First-principles data

As measured, Zr (P63/mmc) has a bulk modulus of 94.9 GPa (hcp). We ran PBEsol on α-zirconium in P63/mmc and found that its incompressibility is 99 GPa.